First-principles data

formula; space group; functional; G [GPa]; elastic modulus [GPa]
Sr3BiN; P6_3/mmc; r²SCAN+rVV10; 34; 80